Computed values

[RPBE//rev-vdW-DF2] PF₃ on Mo(110), 1.12 nm² cell (remark: at best metastable in rev-vdW-DF2; a forced packing, past saturation): mean adsorption energy per adsorbate (negative if bound) (7.1 per nm²) = 0.31 eV
[RPBE] Σ11 (441)/(-2-25)[1-10] asymmetric tilt grain boundary in CsCl-type NiAl (remark: not checked against measurements): work of separation = 2.56 J/m²
[r2SCAN+rVV10//rev-vdW-DF2] the reaction NH2N* → NH2* + N* on Ru(0001) (remark: not checked against measurements): reaction energy (each species adsorbed separately) = -1.70 eV
[HSE06 + Boltzmann transport with a constant mean free path] CaCu₄Al₈ (space group #139), r2SCAN structure (remark: not checked against measurements): transverse orbital magnetoresistance Δρ/ρ (averaged over three axes, with field times mean free path at 100 T nm) = 4.0 %, transverse orbital magnetoresistance Δρ/ρ (averaged over three axes, with field times mean free path at 1000 T nm) = 90 %, longitudinal orbital magnetoresistance Δρ/ρ (averaged over three axes, with field times mean free path at 100 T nm) = 1.6 %, longitudinal orbital magnetoresistance Δρ/ρ (averaged over three axes, with field times mean free path at 1000 T nm) = 19 %